Relaxed structures from a DFT study of tricarbonyl(1,3-cyclohexadiene)ruthenium adsorbed on amorphous Si2N2O with 1.7 NH2, 3.4 OH and 3.4 NH per nm²

They can include metastable forms and reference structures, such as a clean host or a free molecule. Learned potentials proposed many of the starting structures, and made any amorphous part.

A slab (C9H32N38O21RuSi35), relaxed in r2SCAN+rVV10 with the first 43 atoms held:
136
Lattice="10.922 0 0 0.0679 10.7905 0 0 0 33" pbc="T T F"
H 0.708 9.594 5
H 10.115 7.177 5.79
N 0.896 10.101 5.853
H 7.609 5.787 5.981
H 4.85 7.588 6.139
H 3.106 3.447 6.18
H 0.412 4.178 6.151
H 6.426 8.573 6.28
H 3.903 5.499 6.486
H 7.761 3.693 6.649
O 9.733 1.228 6.785
H 4.053 0.94 6.923
N 7.094 8.241 6.956
Si 10.594 10.637 6.956
N 2.712 3.195 7.079
Si 4.576 6.609 7.206
Si 7.427 6.565 7.23
Si 10.137 7.73 7.165
N 9.49 9.339 7.226
N 7.232 0.273 7.261
Si 1.631 9.395 7.302
H 3.095 9.39 7.338
N 7.762 3.068 7.436
Si 1.142 3.917 7.402
H 6.286 0.528 7.525
Si 8.35 1.5 7.583
N 0.922 7.84 7.628
Si 3.59 1.934 7.909
Si 7.85 9.495 7.861
N 6.018 6.035 8.082
N 8.939 6.819 8.06
N 0.775 10.541 8.269
N 3.588 7.161 8.469
O 0.424 2.97 8.571
N 1.164 5.246 8.554
Si 1.85 6.815 8.665
O 4.874 2.335 8.835
O 2.588 1.441 9.069
Si 8.107 3.356 9.133
N 8.503 1.684 9.304
N 9.365 4.446 9.44
Si 9.002 6.091 9.548
Si 0.161 4.258 9.594
Si 1.457 0.441 9.608
N 7.649 9.658 9.615
Si 6.16 5.465 9.727
N 6.686 3.828 9.954
Si 3.834 7.179 10.187
Si 7.763 0.538 10.255
Si 5.565 2.566 10.292
O 10.335 6.607 10.294
N 2.103 7.257 10.347
O 2.448 10.036 10.272
N 7.521 6.31 10.381
O 4.796 5.893 10.498
N 0.431 1.042 10.885
N 6.266 1.11 10.973
O 4.392 8.379 11.136
Si 1.803 8.781 11.068
N 0.131 9.109 11.073
O 4.598 3.368 11.301
N 0.421 4.02 11.322
Si 7.955 9.214 11.33
N 8.796 10.731 11.537
Si 10.418 7.642 11.554
Si 10.463 10.615 11.679
Si 0.834 2.418 11.866
Si 7.994 6.41 12.022
N 8.819 7.913 11.974
N 2.454 2.232 12.324
N 6.638 9.342 12.441
Si 5.93 0.191 12.468
Si 3.679 3.378 12.604
Si 10.741 5.076 12.704
N 8.979 5.154 12.747
N 0.359 6.746 12.706
N 2.31 8.681 12.718
Si 3.986 8.982 12.653
N 4.316 10.688 12.768
O 3.164 4.818 13.113
O 10.904 2.15 13.263
N 6.855 6.442 13.269
O 10.72 10.471 13.307
Si 3.247 1.135 13.417
O 6.606 1.036 13.705
Si 6.441 8.083 13.709
Si 1.375 7.674 13.777
N 4.367 2.433 13.885
N 4.767 8.2 13.942
O 6.765 3.76 13.963
Si 7.723 5.076 13.992
Si 0.33 0.878 14.228
N 0.584 4.579 14.158
H 4.245 7.421 14.34
Si 6.011 2.381 14.411
N 2.013 0.676 14.509
H 0.319 3.68 14.53
Si 2.227 5.005 14.471
H 10.801 9.109 14.52
N 2.345 6.673 14.779
O 0.514 8.488 14.905
O 7.311 8.458 15.046
H 2.279 10.732 15.18
H 7.825 7.715 15.395
H 3.356 3.395 15.451
N 8.393 5.393 15.525
H 9.404 5.45 15.571
H 9.55 0.913 15.662
O 10.511 0.965 15.663
O 2.767 4.119 15.719
H 2.257 6.933 15.756
H 3.414 9.074 15.922
N 6.271 2.198 16.085
O 5.405 5.704 16.113
H 8.021 4.947 16.349
H 6.071 1.303 16.508
H 5.766 9.45 16.615
H 6 2.944 16.709
C 4.972 6.437 16.887
C 3.585 9.299 16.972
H 2.404 0.308 17.306
C 4.955 9.491 17.336
H 1.525 9.636 17.453
C 2.498 10.072 17.691
Ru 4.302 7.6 18.244
C 2.552 6.866 18.469
O 1.477 6.488 18.586
C 5.194 9.546 18.732
H 6.201 9.586 19.13
C 2.745 10.092 19.206
H 2.729 0.334 19.573
C 5.217 6.6 19.588
C 4.031 9.377 19.556
H 1.917 9.621 19.738
O 5.751 6.022 20.422
H 4.215 9.248 20.619

A slab (C9H32N38O21RuSi35), relaxed in r2SCAN+rVV10 with the first 43 atoms held:
136
Lattice="10.922 0 0 0.0679 10.7905 0 0 0 33" pbc="T T F"
H 0.708 9.594 5
H 10.115 7.177 5.79
N 0.896 10.101 5.853
H 7.609 5.787 5.981
H 4.85 7.588 6.139
H 3.106 3.447 6.18
H 0.412 4.178 6.151
H 6.426 8.573 6.28
H 3.903 5.499 6.486
H 7.761 3.693 6.649
O 9.733 1.228 6.785
H 4.053 0.94 6.923
N 7.094 8.241 6.956
Si 10.594 10.637 6.956
N 2.712 3.195 7.079
Si 4.576 6.609 7.206
Si 7.427 6.565 7.23
Si 10.137 7.73 7.165
N 9.49 9.339 7.226
N 7.232 0.273 7.261
Si 1.631 9.395 7.302
H 3.095 9.39 7.338
N 7.762 3.068 7.436
Si 1.142 3.917 7.402
H 6.286 0.528 7.525
Si 8.35 1.5 7.583
N 0.922 7.84 7.628
Si 3.59 1.934 7.909
Si 7.85 9.495 7.861
N 6.018 6.035 8.082
N 8.939 6.819 8.06
N 0.775 10.541 8.269
N 3.588 7.161 8.469
O 0.424 2.97 8.571
N 1.164 5.246 8.554
Si 1.85 6.815 8.665
O 4.874 2.335 8.835
O 2.588 1.441 9.069
Si 8.107 3.356 9.133
N 8.503 1.684 9.304
N 9.365 4.446 9.44
Si 9.002 6.091 9.548
Si 0.161 4.258 9.594
Si 1.457 0.441 9.607
N 7.651 9.657 9.616
Si 6.161 5.466 9.728
N 6.686 3.828 9.954
Si 3.834 7.181 10.187
Si 7.764 0.536 10.256
Si 5.568 2.563 10.291
O 10.336 6.605 10.294
N 2.102 7.258 10.347
O 2.449 10.037 10.269
N 7.521 6.311 10.384
O 4.796 5.895 10.499
N 0.43 1.042 10.883
N 6.265 1.106 10.971
O 4.388 8.384 11.135
Si 1.804 8.783 11.065
N 0.131 9.11 11.069
O 4.6 3.362 11.302
N 0.427 4.019 11.32
Si 7.954 9.213 11.333
N 8.796 10.731 11.538
Si 10.421 7.643 11.551
Si 10.464 10.615 11.678
Si 0.836 2.416 11.865
Si 7.997 6.413 12.025
N 8.822 7.914 11.975
N 2.454 2.224 12.329
N 6.638 9.338 12.444
Si 5.928 0.186 12.467
Si 3.681 3.369 12.603
Si 10.745 5.077 12.697
N 8.985 5.152 12.738
N 0.363 6.747 12.704
N 2.305 8.69 12.716
Si 3.983 8.982 12.656
N 4.314 10.688 12.772
O 3.167 4.811 13.105
O 10.9 2.151 13.26
N 6.871 6.442 13.286
O 10.727 10.471 13.305
Si 3.245 1.132 13.43
O 6.61 1.034 13.696
Si 6.436 8.083 13.722
Si 1.375 7.68 13.774
N 4.366 2.432 13.894
O 6.765 3.754 13.936
N 4.763 8.186 13.932
Si 7.734 5.061 13.984
Si 0.329 0.881 14.229
N 0.587 4.58 14.155
H 4.233 7.42 14.344
Si 6.016 2.378 14.401
N 2.007 0.695 14.528
H 0.334 3.67 14.507
Si 2.231 5.011 14.457
H 10.807 9.117 14.519
N 2.351 6.675 14.762
O 0.505 8.482 14.905
O 7.28 8.463 15.073
H 2.225 0.016 15.249
H 3.344 3.394 15.445
H 7.842 7.748 15.399
N 8.414 5.327 15.522
H 9.424 5.399 15.547
H 9.531 0.899 15.641
O 10.491 0.967 15.657
O 2.772 4.133 15.716
H 2.343 6.954 15.737
N 6.299 2.193 16.074
O 5.467 5.468 16.226
H 8.073 4.804 16.315
H 6.134 1.28 16.473
O 3.866 9.938 16.52
H 5.98 2.914 16.704
C 5.018 6.206 16.983
C 4.028 8.957 17.094
H 1.978 5.812 17.466
H 0.868 8.053 17.488
C 2.218 6.556 18.219
Ru 4.275 7.446 18.227
C 1.175 7.63 18.447
C 6.014 7.951 18.846
H 0.28 7.165 18.876
H 1.724 9.691 18.877
O 7.046 8.269 19.226
C 2.973 6.059 19.331
H 3.253 5.019 19.436
C 1.71 8.724 19.383
C 3.106 8.397 19.872
C 3.446 7.051 20.222
H 1.051 8.845 20.251
H 3.595 9.179 20.446
H 4.114 6.805 21.039
